{"compound": "gas-phase dissociation Mg(SMe)2⁺ → Mg(SMe) + SMe⁺", "method": "ωB97M-V//ωB97X-D3(BJ)", "remark": "not checked against measurements", "dissociation energy at 0 K [eV]": 3.94}
{"compound": "gaseous Mo(CO)2", "system": "name: dicarbonylmolybdenum", "method": "ωB97M-V without VV10//ωB97X-D3(BJ)", "remark": "not checked against measurements; a ground state's spin is unsure", "mean static electronic polarizability [Å³]": 12.5}
{"compound": "gaseous FeH(CO)3", "system": "name: tricarbonylhydridoiron", "method": "B2GP-PLYP-D3(BJ)//ωB97X-D3(BJ)", "remark": "not checked against measurements; a ground state's spin is unsure; spin-contaminated", "anion vertical detachment energy [eV]": 2.48}
{"compound": "gaseous Ga(acac)3", "system": "name: tris(acetylacetonato)gallium", "method": "ωB97M-V//ωB97X-D3(BJ)", "C 2p share of the extra electron's orbital in the relaxed anion [%]": 64, "O 2p share of the extra electron's orbital in the relaxed anion [%]": 22, "H 1s share of the extra electron's orbital in the relaxed anion [%]": 9, "share of the extra electron's orbital in the relaxed anion that lies outside the free atoms' occupied shells [%]": 5, "root-mean-square radius of the extra electron's orbital in the relaxed anion [Å]": 2.1}
{"compound": "asymmetric 61.9° grain boundary (1 -5 5)/(-7 -1 1) (Σ17) in fluorite PtAl2", "method": "PBEsol with spin–orbit coupling + Landauer transport", "remark": "the same calculation in r2SCAN missed its lab check on pure metals' clean boundaries; may depend on the cell's size; a form of nearly equal energy has another resistance; may not be converged", "specific resistance [fΩ m²]": 1.46, "mean electron reflection probability (incident from the (1 -5 5) grain) [%]": 55.5, "mean electron reflection probability (incident from the (-7 -1 1) grain) [%]": 56.1, "Landauer conductance per area [×10¹⁵ S/m²]": 0.3820}
{"compound": "isolated neutral Ga–In diatomic system", "system": "spin treatment: unrestricted, state: lowest found", "method": "scalar-relativistic r2SCAN", "net number of unpaired spins (1.4 Å apart)": 2, "net number of unpaired spins (1.5 Å apart)": 2, "net number of unpaired spins (1.6 Å apart)": 2, "net number of unpaired spins (1.8 Å apart)": 2, "net number of unpaired spins (2 Å apart)": 2, "net number of unpaired spins (2.2 Å apart)": 2}
{"compound": "the second intermediate in the aqueous cleavage of the Si-N bond of SiF3-N(SiH3)2 (a cluster model of silicon nitride) by water (helped by F⁻)", "system": "3 further explicit waters, etchant at 1 mol/L, associative path; at this point: adduct", "method": "B3LYP-D4/C-PCM", "Si-N distance (bond to the leaving group) [Å]": 1.802, "Si-O distance (new bond) [Å]": 1.963, "angle between the new bond and the bond to the leaving group [degrees]": 179}
{"compound": "zinc-blende GaAs", "space_group": "F-43m", "system": "P on Ga's site, in its lowest form at each charge", "method": "DD-r2SCAN", "remark": "the same atoms are lower as another defect", "transition level above valence band (+1/0) [eV]": 0.92, "pressure coefficient of the transition level's height above the valence band (+1/0) [meV/GPa]": -20, "pressure coefficient of the transition level's depth below the conduction band (+1/0) [meV/GPa]": 134}
{"compound": "hcp Ru(0001)/3.5 Cl atoms per nm²/hcp Ru(0001) junction", "system": "listed in order from bottom to top, close-packed rows aligned in plane", "method": "DFT-r2SCAN", "remark": "an idealized interface; a lower structure may exist", "mean Bader charge of the interlayer's Cl atoms [e]": -0.51, "shortest Cl-Ru distance [Å]": 2.36}
{"compound": "one Cl₂ molecule on free-standing nanoporous graphene (one C6 ring removed, 6 edge atoms each passivated by one H)", "method": "r2SCAN+rVV10", "remark": "r2SCAN+rVV10 missed its lab check on the few such cases measured; Cl comes free of the sheet; one such state, which may not be the lowest", "energy relative to the free gas (dissociated) [eV]": -0.69}
{"compound": "gas-phase dissociative attachment (e + AlCl(SH) → SH⁻ + AlCl)", "method": "CCSD(T)//ωB97X-D3(BJ)", "remark": "not checked against measurements", "thermochemical threshold energy at 0 K [eV]": -0.27}
{"compound": "monoclinic (P21/c) HfO2 with Sn on 6.25% of the cation sites", "system": "clamped to the polar phase's (111) plane at -2% biaxial strain, in its own lowest orientation, one quasi-random Hf30Sn2O64 cell", "method": "DFT-PBEsol", "remark": "not checked against measurements; the monoclinic phase is strongly distorted", "mean static permittivity (at fixed strain)": 20.5, "static permittivity normal to the film (at fixed strain, with its long axis at about 55° to the film's normal, its twofold axis at about 55° to the film's normal and the normal within its acute angle)": 19.9, "mean optical permittivity": 4.93, "lowest principal static permittivity (at fixed strain)": 14.9, "middle principal static permittivity (at fixed strain)": 20.1, "highest principal static permittivity (at fixed strain)": 26.6}
{"compound": "2H-aluminium nitride", "system": "vacancy–Mg defect pair (Vac(Al)–Mg(Al)), ground-state configuration in each charge state", "method": "DFT-r2SCAN", "remark": "the spin is unsure; the pair may not be bound; its two charges lie on unlike sites or axes; not checked against measurements", "transition level above valence band (-1/-2) [eV]": 1.83, "pressure coefficient of the transition level's height above the valence band (-1/-2) [meV/GPa]": 4, "pressure coefficient of the transition level's depth below the conduction band (-1/-2) [meV/GPa]": 38}
{"compound": "Cu(CH₃C(O)CHC(CH₂)O)* → Cu* + CH₃C(O)CHC(CH₂)O* over the Al-terminated θ-CuAl₂ (001) surface", "method": "rev-vdW-DF2", "remark": "this method puts whole depositions too far uphill; the surface itself rearranges", "reaction energy (each species adsorbed separately) [eV]": -0.78}
{"compound": "gaseous SiCpF2", "system": "name: (cyclopentadienyl)difluorosilicon", "method": "CCSD(T)//ωB97X-D3(BJ)", "remark": "not checked against measurements", "vertical ionization energy [eV]": 8.82, "adiabatic ionization energy (the cation is rearranged) [eV]": 6.70, "vertical electron affinity [eV]": 1.27, "adiabatic electron affinity (the anion is rearranged) [eV]": 2.22, "anion vertical detachment energy (the anion is rearranged) [eV]": 3.07}
{"compound": "a bilayer of MoSSe (Se-Mo-S from the bottom) on MoSSe (S-Mo-Se from the bottom) in AbA BcB stacking", "system": "sites lettered from the bottom, anions in capitals", "method": "DFT (LDA)", "remark": "not checked against measurements", "valence band maximum relative to the vacuum above [eV]": -6.082, "conduction band minimum relative to the vacuum above [eV]": -4.806}
{"compound": "Ge(111) saturated with one H on every outermost Ge atom", "system": "reaction Ge-H* + MoO2Cl2 → Ge-MoO2Cl* + HCl (ligand exchange on a hydrogen-ended surface), surface cell area 1.25 nm²", "method": "HSE06-D3(BJ)//r2SCAN+rVV10 with a CCSD(T) cluster correction", "remark": "not checked against measurements", "activation barrier (from the adsorbed state) [eV]": 1.21, "reverse barrier (from the adsorbed products) [eV]": 0.69, "overall barrier (largest rise from any state to a later one, desorption included) [eV]": 1.21}
{"compound": "Ca-doped wurtzite ZnO with Ca on 8.33% of cation sites", "system": "(0001) film, equibiaxial strain -2%, one SQS realization, cell contents Zn₄₄Ca₄O₄₈", "method": "r2SCAN+rVV10", "remark": "this method missed its lab check", "optical permittivity perpendicular to c": 4.18, "optical permittivity along c": 4.32}
{"compound": "one excess H2O in molecular or dissociated (2 OH) form in a-InGaZnO (In/Ga/Zn = 2/1/3)", "system": "mean over sites beside voids", "method": "DD-PBE0", "remark": "a learned potential made the glass; not checked against measurements, and a related check on crystals missed", "energy as two hydroxyls less that as the whole molecule [eV]": -0.86}
{"compound": "the gas-phase reaction TiBr(NMe2)3 → Ti(NMe2)3 + Br", "method": "PBE0-D3(BJ)", "bond dissociation enthalpy at 298 K [kJ/mol]": 409.2, "reaction entropy at 298 K and 1 bar [J/(mol K)]": 142}
{"compound": "gaseous (diethylamino)silane (SiH3(NEt2))", "system": "Si atom (bonded to 3 H and N), gas phase, single molecule", "method": "r2SCAN on r2SCAN+rVV10 geometries", "Bader charge of Si (ground state) [e]": 2.73, "Bader charge of Si (with the core hole, counting its charge) [e]": 2.11}
{"compound": "cassiterite (stannic oxide)", "system": "tin–oxygen divacancy (Vac(Sn)–Vac(O)), charge -1, spin 1/2, about C1 symmetry, nucleus: Sn with 6 O at 1.93 to 2.13 Å, 2.09 Å from the atom with the most spin", "method": "PBEsol on HSE06 geometries", "net spin on the atom (in its Voronoi cell) [electrons]": -0.006}
{"compound": "O interstitial near the amorphous HfO₂/amorphous In₃GaZn₂O₈ interface", "system": "d = 2.8 Å from interface 1 into a-HfO₂, first shell: 3 Hf / 1 O (charge +2), 3 Hf (charge -2)", "method": "DFT-HSE06", "remark": "one site in one model; a metastable level; the glass itself may hold the carrier; includes a wider rearrangement of the stack; the defect moves or rebonds away from this site; this method missed its lab check", "transition level above valence band of amorphous In3GaZn2O8 (-1/-2) [eV]": 0.90, "transition level below conduction band of amorphous In3GaZn2O8 (-1/-2) [eV]": 1.37, "transition level above valence band of amorphous HfO2 (-1/-2) [eV]": 1.34, "transition level below conduction band of amorphous HfO2 (-1/-2) [eV]": 4.21}
{"compound": "amorphous InGaZnO₄ quenched at 270 K/ps", "system": "In atom (bonded to 4 O at 2.04 to 2.08 Å), quenched structure 5, no defects", "method": "HSE06 on r2SCAN geometries", "remark": "such values missed their lab check, which had only other elements; a learned potential made the glass", "quadrupole coupling C_Q of ¹¹⁵In [MHz]": -300}